First-principles data

amorphous phase of In-Ga-Zn-O with 1:3:6 cation stoichiometry, Ga atom (bonded to 4 O; 3.62 Å from the defect) at an O vacancy holding one H (charge +1; as H on metal; the missing O was bonded to 2 Ga and 2 Zn; nearest metals Ga at 1.8 Å, Ga at 2.3 Å, Zn at 2.3 Å, Zn at 2.5 Å and Zn at 3.2 Å) by LAK on r²SCAN geometries (remark: such values missed their lab check; a learned potential made the glass) => quadrupole interaction constant C_Q of the ⁷¹Ga nucleus -15.5 MHz
amorphous InGaZnO4 (cooled at 3 K/ps), Ga atom (bonded to 6 O at 1.95 to 2.05 Å), defect-free, quenched sample 5 by r²SCAN with semicore states (remark: such values missed their lab check; a learned potential made the glass; the sign means little, as η is near 1) => quadrupole interaction constant C_Q of the ⁷¹Ga nucleus -7.9 MHz
amorphous In-Ga-Zn oxide (In:Ga:Zn = 3:2:1), Ga atom (bonded to 4 O; 2.44 Å from the defect) at an O vacancy holding one H (charge -1; as H on metal; the missing O was bonded to 3 In and 1 Ga; nearest metals Ga at 1.6 Å, In at 1.7 Å, In at 2.3 Å, In at 2.5 Å and Ga at 3.7 Å) by LAK on r²SCAN geometries (remark: such values missed their lab check; a learned potential made the glass; it may ionize in a larger cell; metals trap two of the electrons, and in HSE06 such forms are almost never as stable as charge +1) => quadrupole interaction constant C_Q of the ⁷¹Ga nucleus -19.0 MHz
amorphous phase of In-Ga-Zn-O with 3:1:2 cation stoichiometry, Ga atom (bonded to 4 O; 3.85 Å from the defect) at an O vacancy holding one H (charge +1; as H on metal; the missing O was bonded to 3 In; nearest metals In at 2.1 Å, In at 2.2 Å, In at 2.6 Å, Zn at 3.3 Å and Zn at 3.5 Å) by HSE06 on r²SCAN geometries (remark: such values missed their lab check; a learned potential made the glass) => quadrupole interaction constant C_Q of the ⁷¹Ga nucleus -9.3 MHz
amorphous In-Ga-Zn oxide (In:Ga:Zn = 1:4:1), Ga atom (bonded to 4 O at 1.82 to 1.85 Å), defect-free, quenched sample 1 by r²SCAN with semicore states (remark: such values missed their lab check; a learned potential made the glass) => quadrupole interaction constant C_Q of the ⁷¹Ga nucleus 21.5 MHz
amorphous GaZnO_x (Ga/Zn = 2/1), Ga atom (with a share of the trapped electrons; neighbours O at 1.84, 1.88 and 2.00 Å; nearest metal Zn at 2.49 Å; 2.49 Å from the defect) at interstitial H (charge -1; as a hydroxyl; nearest metals Ga at 2.5 Å, Ga at 2.5 Å, Zn at 2.6 Å, Zn at 2.7 Å and Ga at 3.1 Å) by r2SCAN meta-GGA (remark: such values missed their lab check; a learned potential made the glass; metals trap two of the electrons, and in HSE06 such forms are almost never as stable as charge +1; includes a lasting rearrangement of the glass) => quadrupole interaction constant C_Q of the ⁷¹Ga nucleus 22.7 MHz, EFG asymmetry parameter η 0.37
amorphous phase of In-Ga-Zn-O with 1:3:2 cation stoichiometry, Ga atom (bonded to 4 O; 2.97 Å from the defect) at interstitial H (charge +1; as a hydroxyl; nearest metals Zn at 2.5 Å, In at 2.5 Å, Ga at 2.5 Å, Zn at 2.6 Å and In at 2.7 Å) by HSE06 on r²SCAN geometries (remark: such values missed their lab check; a learned potential made the glass) => quadrupole interaction constant C_Q of the ⁷¹Ga nucleus 27.3 MHz
amorphous phase of In-Ga-Zn-O with 2:2:1 cation stoichiometry, Ga atom (bonded to 5 O at 1.89 to 2.00 Å), defect-free, quenched sample 4 by HSE06 on r²SCAN geometries (remark: such values missed their lab check; a learned potential made the glass) => quadrupole interaction constant C_Q of the ⁷¹Ga nucleus 22.4 MHz